Formula; Theory; Remark; Electron band mass [m₀]
chloranil (C6Cl4O2); GAM; doubtful; 5.09